r²SCAN predicts that CaMgSn (space group Pnma) has a bulk modulus of 44 GPa.

r²SCAN gives RaCu2ThS4 (space group Cm) a magnetic moment of 0.0 μB per atom.

r2SCAN+rVV10 predicts that Cs2B4C5N3 (space group R-3m) has a density of 2.68 g/cm³, an energy above competing phases of 33 meV/atom, a cohesive energy of 6.36 eV/atom and a states at Fermi level of 0.15 per eV per atom.

r2SCAN+rVV10 gives the (0 0 1) facet of Ba3Ni2Ge2S3 (space group I4/mmm) (nonmagnetic calculation) a surface energy of 0.4 J/m².